First-principles data

compound & space group & case & theory & remark & result \\
\hline
α-cristobalite SiO2(101) slab with single (Q3) silanols at a coverage of 4.9 nm⁻² & - & O atom (in C3H8O3V; bonded to V; accepting an H bond from O) of the adsorbed product of the step O-VO(OiPr)2* + H2O → O-VO(OH)(OiPr)* + iPrOH (earlier: VO(OiPr)3 binds at O-H and loses OiPr as iPrOH), at a coverage of 0.61/nm² & r²SCAN+rVV10 & the product may have lower forms & bonded O–V distance 1.60 angstrom; H-bond distance as acceptor, measured to the H on the donor O 1.92 angstrom; height above the topmost non-hydrogen atom of the adsorbate-free surface 1.1 angstrom \\
ZnInGaO4 & R3m, No. 160 & Co_Zn, ordered model, q = +1, spin moment 4 μB, without phonon-carrier scattering, n_def = 1×10²⁰ cm⁻³ & HSE06 (partly with r²SCAN force constants) + T-matrix and Boltzmann transport & the same calculation in r2SCAN missed its lab check on dopants that give free carriers; the defect's scattering is probably a little low; leaves out scattering by the defect's spin or reorientation; the change in the bonds probably reaches beyond the atoms calculated; the real, disordered material conducts heat much less well & avg. phonon-defect relaxation rate 1/τ_def (f = 0.5 THz) 0.0046 ns⁻¹; avg. phonon-defect relaxation rate 1/τ_def (f = 1 THz) 0.093 ns⁻¹; avg. phonon-defect relaxation rate 1/τ_def (f = 1.5 THz) 0.77 ns⁻¹; avg. phonon-defect relaxation rate 1/τ_def (f = 2 THz) 4.8 ns⁻¹; avg. phonon-defect relaxation rate 1/τ_def (f = 3 THz) 31 ns⁻¹; avg. phonon-defect relaxation rate 1/τ_def (f = 4 THz) 26 ns⁻¹ \\
bilayer of GaSe-type GaInS2 (S-Ga-In-S from the bottom) on HfSe2 in AbC CbbC stacking & - & stacking notation starts at the bottom, capitals mark anions, common in-plane lattice imposed on the layers & r²SCAN+rVV10 & not checked against measurements & energy relative to AbC AccA stacking 74.89 meV per unit cell; d_int (distance between the layers' facing atomic planes) 3.772 angstrom; electrostatic potential difference (vacuum above minus vacuum below) -273.4 mV \\
zinc-blende GaAs & F-43m & Au on Ga's site, charge +1, spin 3/2, about C3v symmetry, nucleus: As with 3 Ga at 2.46 to 2.47 Å and 1 Au at 2.53 Å, 2.53 Å from the atom with the most spin & HSE06 hybrid DFT & the ground state is unsure & site spin magnetisation (Voronoi-cell integration) 0.357 electrons; integrated s spin density inside the atomic PAW sphere 0.008 electrons; local p-channel spin population (PAW-sphere projection) 0.190 electrons; Nd↑ − Nd↓ in the atom's PAW sphere 0.002 electrons \\
monoclinic (P21/c) Hf0.5Zr0.5O2 with Al on 6.25% of the cation sites and P on 6.25% of the cation sites & - & stress-free, one quasi-random Hf14Zr14Al2P2O64 cell & HSE06 on r²SCAN+rVV10 geometries & not checked against measurements; a more distorted form of the stress-free monoclinic phase is lower & theoretical Eg (counting any defect levels) 5.4 eV \\
single Pt adatom on Pt(111) with 1.5% in-plane biaxial tension & - & - & transition-state theory on RPBE with PBEsol's prefactor & not checked against measurements & rate constant k_hop(25 °C) per path, easiest direction 2.7e+06 s⁻¹; rate constant k_hop(100 °C) per path, easiest direction 4.2e+07 s⁻¹; rate constant k_hop(250 °C) per path, easiest direction 9.6e+08 s⁻¹; rate constant k_hop(400 °C) per path, easiest direction 5.4e+09 s⁻¹ \\
In-Ga-Zn oxide (amorphous, 2:1:1 metal atomic ratio) & - & Ga atom (bonded to 5 O; 3.05 Å from the defect) at two interstitial H from a split H2 (charge 0; as one H on metal and a hydroxyl; the metals nearest to either H are In at 1.7 Å, Zn at 2.5 Å, Ga at 2.6 Å, In at 2.6 Å and Ga at 3.0 Å) & LAK on r²SCAN geometries & such values missed their lab check; a learned potential made the glass; the structure isn't a minimum in HSE06 & NQCC C_Q for Ga-71 -16.5 MHz \\
TaC & Fm-3m & free-standing 1.12 nm thick (100) film, 5 atomic layers & RPBE on rescaled r²SCAN geometries & this method missed its lab check on elements' work functions & WF 3.47 eV \\
solid C9H20BN (SMILES [BH3-][N+]12CCCCC1CCCC2) & - & molecular crystal, space group Pnma, 4 formula units per primitive cell & r²SCAN-D4//rev-vdW-DF2 & the same calculation in rev-vdW-DF2 missed its lab check on differences between like compounds & electronic sublimation energy (no vibrational corrections) 87.8 kJ/mol; ΔH_sub(298 K) 82.7 kJ/mol; D4 dispersion contribution to the static sublimation energy 47.4 kJ/mol \\
amorphous In-Zn mixed oxide with a molar In-to-Zn ratio of 1:2 & - & H atom (neighbours Zn at 1.76 Å (which has 4 O), In at 1.91 Å (4 O); nearest O at 2.54 and 2.68 Å) at an O vacancy holding one H (charge -1; as H on metal; the missing O was bonded to 2 In and 2 Zn; nearest metals Zn at 1.9 Å, In at 1.9 Å, Zn at 2.4 Å, In at 2.6 Å and Zn at 3.0 Å) & HSE06 on r²SCAN geometries & such values missed their lab check, which had only other elements; a learned potential made the glass; it may ionize in a larger cell; metals trap two of the electrons, and in HSE06 such forms are almost never as stable as charge +1 & ²H quadrupole coupling constant C_Q 0.036 MHz; quadrupolar asymmetry parameter ηQ 0.82 \\
[Sc(H3SiO4)2(H2O)4]⁺(aq) & - & octahedral, singlet, ligand bound by 2 O, protonated at O ×6; ligand, in any protonation state: silicate & ωB97M-V/SMD//B3LYP-D4 with no outer waters & - & intrinsic atomic orbital partial charge on scandium 1.39 e; IAO fragment charge averaged over the H3SiO4 ligands -0.57 e; mean net charge per inner-sphere water molecule in the intrinsic atomic orbital basis 0.19 e; intrinsic atomic orbital (IAO) charge of the most positive hydrogen 0.443 e \\
InAlP2 & P-4m2, No. 115 & Ga_In, Δμi = 0 for all elements, relative to the elemental phases & rev-vdW-DF2 with HSE06 band edges & not checked against measurements & E_form (EF at midgap) -0.45 eV; thermodynamically stable charge state at EF = E_VBM + Eg/2 0.00 e \\
amorphous In-Ga mixed oxide with a molar In-to-Ga ratio of 1:2 & - & O atom (bonded to 1 In and 2 Ga; 1.80 Å from the defect) at interstitial H (charge +1; as a hydroxyl; nearest metals Ga at 2.6 Å, Ga at 2.6 Å, Ga at 2.7 Å, Ga at 3.1 Å and In at 3.3 Å) & HSE06 on r²SCAN geometries & such values missed their lab check; a learned potential made the glass; includes a lasting rearrangement of the glass & electric quadrupole coupling constant C_Q of the O-17 nucleus -4.01 MHz \\
solid Ce(C13H23)3 (C13H23 has SMILES C=C(C=C([CH2-])C(C)(C)C)C(C)(C)C) & - & molecular crystal, SG P-1, 2 f.u./primitive cell & rev-vdW-DF2 & this method missed its lab check on differences between like compounds; this functional's sublimation energies depend on the pseudopotentials & electronic sublimation energy (no vibrational corrections) 173.0 kJ/mol; estimated sublimation enthalpy ΔH_sub at 298 K (static ΔE_sub − 2RT) 168.1 kJ/mol; crystal dissociation energy into unrelaxed monomers 177.8 kJ/mol; single-molecule energy change on optimisation in vacuo from the solid-state geometry -4.7 kJ/mol \\
second transition state (TS2) for breaking the Si-N bond of the Si3N4 model cluster SiF3-N(SiH3)2 with OH⁻(aq) & - & 6 further explicit waters, etchant at 1 mol/L, associative path; at this point: Si-O forms & ωB97M-V/SMD//B3LYP-D4 & - & Wiberg bond index of the Si–N bond to the leaving group 0.64; q_IAO(central Si) 1.92 e; IAO partial charge of the leaving nitrogen atom -1.34 e; forming-bond Si–O Wiberg index 0.18 \\
bare Ag(111) & - & ordered monolayer of the thiol C12H23F3S (R-SH → RS* + ½ H2, R = 12,12,12-trifluorododecyl), 3.47 molecules per nm², 1 per cell & optB88-vdW on rev-vdW-DF2 geometries & not checked against measurements; without the metal adatoms that real thiolates bind & reaction energy per molecule relative to the uncoated surface and gas-phase molecules (negative = favorable) -2.15 eV \\
Si & - & Be_Si, charge -1, spin 1/2, about Cs symmetry, nucleus: Be with 4 Si at 2.20 to 2.33 Å, part of the defect, 2.33 Å from the atom with the most spin & DD-PBE0 on HSE06 geometries & probably depends on the cell's size & isotropic ⁹Be HFCC a_iso -1.62 MHz; axial component b of the beryllium-9 hyperfine tensor (A∥ = A_iso + 2b) -1.36 MHz; CQ(⁹Be) 0.59 MHz; site spin magnetisation (Voronoi-cell integration) 0.093 electrons \\
otherwise clean InN(10-10) & - & reaction In(CH3)2* + H* → InCH3* + CH4(g) (elimination from an adsorbed fragment; the group's CH3 leaves with the other site's H) at two bonded surface atoms (In-H and N-In(CH3)2), 1.61 nm² cell & r²SCAN+rVV10 & the initial surface has a lower form; the surface rearranged as it relaxed & ZPE correction to the reaction energy, with separated products as the final state 0.06 eV \\
InP & F-43m, No. 216 & B on In's site at the coherent twin boundary on (111), rotational twin, charge state 0 & r²SCAN (VASP) & not checked against measurements; a relaxation didn't converge; no larger than its uncertainty & change in the fault energy per 1% of sites (of the In sites, estimated for a dilute random solution) 0.1 mJ/m² \\
interstitial H near the interface of Al2O3 on In-terminated InP(001) & - & 0.3 Å into the InP from interface 2, the lower cation-terminated (001) face of InP against Al2O3, bonded to 1 O at charge +1, bonded to 1 O at charge -1 & HSE06 hybrid DFT & one site in one model; one charge is only metastable; includes a wider rearrangement of the stack; the H stays a proton, with its electrons on the stack's own atoms; not converged with the cell's size; this method missed its lab check & thermodynamic charge transition level ε(0/-1) referenced to the InP valence band maximum 1.72 eV; CTL (0/-1) depth below the InP CBM -0.40 eV; 0/-1 trap level above the valence band edge of amorphous Al2O3 3.03 eV; separation between the amorphous Al2O3 conduction-band edge and the 0/-1 trap level, EC − Et 2.41 eV \\
TaSi2 & P6222 & Hf on Ta's site & r2SCAN meta-GGA & - & QTAIM atomic charge q(Hf) 1.35 e; μ(Hf) 0 μ_B; relaxation volume ΔV_rel 4.1 Å3; nearest Hf–Si separation 2.63 angstrom; nearest Hf–Ta separation 3.23 angstrom \\
HfB2 & P6/mmm & AlB2-type structure, in tension along [0001], other stresses relaxed & r2SCAN meta-GGA & not checked against measurements & engineering strain at the peak of the tensile stress–strain curve 32.5 % \\
hydroxylated monoclinic HfO2(-111), with 2.3 terminal OH and 2.3 bridging OH per nm² & - & band of the Hf-F stretch of F bonded to Hf and Mo (3 modes per cell) at the reacting site after the step O-H* + MoF6 → O-MoF5* + HF, 1.3 nm² cell & DFT (PBEsol) & not checked against measurements; other bonds also changed, which the equation doesn't show; the product may have lower forms; less sure, as it couples to atoms that were held; rough, from few k-points & IR intensity per cell summed over both in-plane directions 130 km/mol \\
amorphous In-Zn mixed oxide with a molar In-to-Zn ratio of 5:1 & - & In atom (bonded to 6 O at 2.16 to 2.32 Å), non-defective cell, melt-quench realization 7 & r²SCAN with semicore states & such values missed their lab check, which had only other elements; a learned potential made the glass & ¹¹⁵In quadrupolar coupling constant C_Q -150 MHz \\
bare monoclinic ZrO2(-111) & - & band of the rock of CH3 bonded to N (mixed with the antisymmetric N-C stretch of CH3 bonded to N; the 3rd highest in wavenumber of 3 such; one mode per cell) at the reacting site after the step SiMe3(NMe2) → SiMe3* + NMe2*, 1.3 nm² cell & r²SCAN+rVV10 & not checked against measurements; the product may have lower forms & out-of-plane IR intensity per cell 1.3 km/mol \\
pristine Al(111) & - & O atom (bonded to Ru) of intact adsorbed RuO4, at a coverage of 0.91/nm² & r²SCAN ΔSCF on r²SCAN+rVV10 geometries & not checked against measurements; at best metastable, as a reacted form is lower; a charge-transfer final state, so the main line may lie higher & O 1s binding energy shift relative to O bonded to Ru in gas-phase RuO4 (work function of the adsorbate-free surface added) -5.64 eV; O 1s BE shift due to final-state effects, referenced to O bound to Ru in RuO4 vapor (WF of the adsorbate-free surface added to the BE) -3.34 eV \\
α-Al2O3 & R-3c, No. 167 & Cu_i-Ca_Al pair, charge 0, atom: Ca with 6 O at 2.06 to 2.40 Å, part of the defect & r²SCAN ΔSCF & such values missed their lab check, which had only other elements & Ca 2p binding energy minus that of calcium substituting for aluminum in charge state -1 0.65 eV; initial-state contribution to the Ca 2p core-level shift relative to substitutional Ca on the Al site in charge state -1 0.74 eV; final-state relaxation contribution to the Ca 2p BE shift (reference: Ca on the Al sublattice at charge -1) -0.09 eV \\
WC & P-6m2, No. 187 & randomly placed Ti atoms on W sites, concentration 24% on the tungsten sublattice, 11.8 per 100 sites overall & LDA on PBEsol geometries & - & density of states at the Fermi level 0.52 states/(eV atom) \\
AlN & - & V_Al-Si_Al pair, μ_tot(q = +1) = 3 μB, μ_tot(q = 0) = 2 μB & HISS + one-dimensional multiphonon theory with HSE06 coupling & the spin is unsure; from an extrapolated curve; such values missed their lab check badly, and real capture can be far faster & hole-capture cross section of the 0 charge state at 300 K, direct multiphonon process 5.8e-18 cm² \\
Sb_5/4H-SiC(0001) with each topmost Si atom capped by one H & - & lowest-energy 3D or upright configuration & r²SCAN+rVV10 & - & shortest Sb-Sb internuclear distance in the cluster 2.80 angstrom; distance to the nearest surface H atom 3.12 angstrom; Σq_Bader over the cluster atoms 0.05 e; cluster net spin magnetic moment from Hirshfeld analysis 1.0 μ_B; cluster–support adhesion energy, E_adh (gas-phase cluster fixed in the adsorbed geometry as reference, positive for binding) 0.50 eV \\
interstitial niobium within the layer of free-standing single-layer 2H-WSe2 & - & - & r²SCAN+rVV10 & the same atoms are lower as another defect; not checked against measurements & formation energy of the neutral defect relative to bulk bcc Nb 4.58 eV \\
Pb2ZrTiO6 & R3m, No. 160 & Bi_Ti & DD-RSH-CAM & spin-orbit coupling matters here, and is left out; this method missed its lab check & charge-state transition level (+/−) referenced to the VBM 2.07 eV; charge-state transition level (+/−) under the CBM 2.35 eV \\